First-principles data

Crystal & Space group & Case & Functional & Remark & Result \\
\hline
ScInN$_{2}$ & R-3m, rhombohedral & (11-20)-oriented surface, 4.9 Å film & DFT-PBE & - & average distance from each atom to its closest neighbor 2.209 Å; film thickness t from the outermost nuclear positions 3.374 Å; shortest nearest-neighbor distance 2.090 Å \\
BiSb$_{3}$Te$_{6}$ & Pm, monoclinic & nanosheet, 1 layer & PBE+D3(BJ) & - & average distance from each atom to its closest neighbor 3.020 Å; thickness d from the bottommost to the topmost atom 7.474 Å; cell parameter a 4.262 Å; unit-cell parameter b 7.401 Å \\
TaWN$_{2}$ & P-6m2, hexagonal & (11-20)-oriented surface, 7.3 Å film & DFT-PBE & - & average distance from each atom to its closest neighbor 2.125 Å; film thickness t from the outermost nuclear positions 5.711 Å; shortest nearest-neighbor distance 2.037 Å \\
CdZnSSe & R3m & (11-20) surface, 8.2 Å film & DFT-PBE & - & average distance from each atom to its closest neighbor 2.415 Å; film thickness t from the outermost nuclear positions 7.044 Å; shortest nearest-neighbor distance 2.314 Å \\
Y2O3 & Pccn & (010) surface, 6.1 Å film & DFT-r2SCAN & - & average distance from each atom to its closest neighbor 2.211 Å; film thickness t from the outermost nuclear positions 4.470 Å; shortest nearest-neighbor distance 2.204 Å \\
Cs$_{2}$SnI$_{6}$ (cesium hexaiodostannate(IV)) & Fm-3m, cubic & (111)-oriented surface, 20.0 Å film & DFT-PBEsol & - & average distance from each atom to its closest neighbor 3.119 Å; film thickness t from the outermost nuclear positions 16.64 Å; shortest nearest-neighbor distance 2.856 Å \\
CdHg2Te3 & Imm2 & (010) surface, 6.9 Å film & DFT-PBEsol & - & average distance from each atom to its closest neighbor 2.773 Å; film thickness t from the outermost nuclear positions 4.961 Å; shortest nearest-neighbor distance 2.758 Å \\
Ga3In2Sb5 & R3m & (11-20) surface, 8.9 Å film & DFT-PBEsol & - & average distance from each atom to its closest neighbor 2.689 Å; film thickness t from the outermost nuclear positions 7.713 Å; shortest nearest-neighbor distance 2.626 Å \\
TiNbO$_{4}$ & Cmmm, orthorhombic & (010)-oriented surface, 6.7 Å film & DFT (LDA) & - & average distance from each atom to its closest neighbor 1.891 Å; film thickness t from the outermost nuclear positions 6.112 Å; shortest nearest-neighbor distance 1.841 Å \\
MgHg$_{2}$ & C2/m, monoclinic & (001)-oriented surface, 13.5 Å film & DFT-PBEsol & - & average distance from each atom to its closest neighbor 2.897 Å; film thickness t from the outermost nuclear positions 12.14 Å; shortest nearest-neighbor distance 2.862 Å \\
hexagonal zinc(II) sulfide & - & (10-10)-oriented surface, 16.4 Å film & DFT-PBEsol & - & average distance from each atom to its closest neighbor 2.285 Å; film thickness t from the outermost nuclear positions 14.55 Å; shortest nearest-neighbor distance 2.197 Å \\
tetragonal lanthanum carbide & I4/mmm, tetragonal & (001)-oriented surface, 6.5 Å film & DFT-PBEsol & - & average distance from each atom to its closest neighbor 1.691 Å; film thickness t from the outermost nuclear positions 4.445 Å; shortest nearest-neighbor distance 1.296 Å \\
Co$_{3}$NiCu & Imm2, orthorhombic & (010)-oriented surface, 3.5 Å film & DFT-PBE & - & average distance from each atom to its closest neighbor 2.381 Å; film thickness t from the outermost nuclear positions 2.206 Å; shortest nearest-neighbor distance 2.342 Å \\
PdAu$_{2}$ & - & (001)-oriented slab, about 12 Å thick, with Li for the outermost Au & DFT-PBE & - & average distance from each atom to its closest neighbor 2.656 Å; thickness d from the bottommost to the topmost atom 8.979 Å; separation between a replacement atom and the closest atom in the rest of the thin film 2.557 Å \\
Ni2GeSi & - & (100) film, about 9 Å thick, with Pd for the outermost Ge & DFT-PBEsol & - & average distance from each atom to its closest neighbor 2.300 Å; thickness d from the bottommost to the topmost atom 7.749 Å; separation between a replacement atom and the closest atom in the rest of the thin film 2.468 Å \\
B19 MoIr & Pmma & (110) surface, 4.7 Å film & DFT-PBE & - & average distance from each atom to its closest neighbor 2.534 Å; film thickness t from the outermost nuclear positions 3.232 Å; shortest nearest-neighbor distance 2.517 Å \\
TaNbP$_{2}$ & Imm2, orthorhombic & (100)-oriented surface, 6.6 Å film & DFT-PBE & - & average distance from each atom to its closest neighbor 2.482 Å; film thickness t from the outermost nuclear positions 5.086 Å; shortest nearest-neighbor distance 2.459 Å \\
AgClLi3P(11-20) surface & R3m & 7.1 Å film & DFT-PBEsol & - & average distance from each atom to its closest neighbor 2.405 Å; film thickness t from the outermost nuclear positions 6.554 Å; shortest nearest-neighbor distance 2.329 Å \\
NaHfGa$_{8}$ & C2/m, monoclinic & (010)-oriented surface, 6.7 Å film & DFT-PBEsol & - & average distance from each atom to its closest neighbor 2.680 Å; film thickness t from the outermost nuclear positions 5.574 Å; shortest nearest-neighbor distance 2.545 Å \\
WMo & Cmmm & (100) surface, 9.4 Å film & DFT-PBEsol & - & average distance from each atom to its closest neighbor 2.640 Å; film thickness t from the outermost nuclear positions 7.574 Å; shortest nearest-neighbor distance 2.603 Å \\
Sn$_{2}$CuO$_{3}$ & P4/nmm, tetragonal & nanosheet, 2 layers & rev-vdW-DF2 & - & average distance from each atom to its closest neighbor 2.151 Å; thickness d from the bottommost to the topmost atom 25.08 Å; average interlayer distance d 13.80 Å \\
Mo3WS8 & - & sheet & DFT-PBE & - & average distance from each atom to its closest neighbor 2.412 Å; thickness d from the bottommost to the topmost atom 3.131 Å; cell parameter a 6.369 Å; average nearest-neighbor distance around W (CN = 6) 2.414 Å; average nearest-neighbor distance around Mo (CN = 6) 2.415 Å \\
LiCaMg2 & P4/mmm & (110) surface, 10.2 Å film & DFT-PBE & - & average distance from each atom to its closest neighbor 3.101 Å; film thickness t from the outermost nuclear positions 8.134 Å; shortest nearest-neighbor distance 2.973 Å \\
Pb$_{5}$S$_{2}$Se$_{2}$Te & I4mm, tetragonal & (100)-oriented surface, 6.5 Å film & DFT-PBEsol & - & average distance from each atom to its closest neighbor 2.738 Å; film thickness t from the outermost nuclear positions 4.603 Å; shortest nearest-neighbor distance 2.512 Å \\
PdSe (palladium monoselenide) & P6$_{3}$/mmc, hexagonal & (10-10)-oriented surface, 6.6 Å film & DFT-PBEsol & - & average distance from each atom to its closest neighbor 2.556 Å; film thickness t from the outermost nuclear positions 5.286 Å; shortest nearest-neighbor distance 2.549 Å \\
NiSb$_{2}$ (nickel diantimonide) & - & (100)-oriented slab, about 10 Å thick, with Pb for the outermost Sb & DFT-PBE & - & average distance from each atom to its closest neighbor 2.516 Å; thickness d from the bottommost to the topmost atom 10.33 Å; separation between a replacement atom and the closest atom in the rest of the thin film 2.619 Å \\
InGaSeTe & R3m & sheet, 1 layer & PBE+D3(BJ) & - & average distance from each atom to its closest neighbor 2.638 Å; thickness d from the bottommost to the topmost atom 5.241 Å; cell parameter a 4.038 Å \\
trigonal Te & P3121 & (10-11) surface, 19.2 Å film & DFT-PBEsol & - & average distance from each atom to its closest neighbor 2.893 Å; film thickness t from the outermost nuclear positions 15.98 Å; shortest nearest-neighbor distance 2.817 Å \\
Bi$_{2}$Sb$_{3}$AsSe$_{2}$Te$_{7}$ & - & nanosheet & DFT-PBE & - & average distance from each atom to its closest neighbor 2.951 Å; thickness d from the bottommost to the topmost atom 7.400 Å; cell parameter a 4.252 Å; unit-cell parameter b 22.20 Å; average nearest-neighbor distance around Sb (CN = 6) 3.060 Å; average nearest-neighbor distance around As (CN = 6) 2.938 Å \\
HfTe$_{2}$ (hafnium(IV) telluride) & P-3m1, trigonal & nanosheet, 5 layers & PBE+D3(BJ) & - & average distance from each atom to its closest neighbor 2.871 Å; thickness d from the bottommost to the topmost atom 29.96 Å; average interlayer distance d 6.588 Å \\
MnFe$_{2}$Co & Cmmm, orthorhombic & (010)-oriented surface, 3.9 Å film & DFT-PBEsol & doubtful & average distance from each atom to its closest neighbor 2.314 Å; film thickness t from the outermost nuclear positions 2.092 Å; shortest nearest-neighbor distance 2.140 Å \\
VPtSi & F-43m & (110) surface, 6.1 Å film & DFT-PBEsol & - & average distance from each atom to its closest neighbor 2.430 Å; film thickness t from the outermost nuclear positions 4.071 Å; shortest nearest-neighbor distance 2.370 Å \\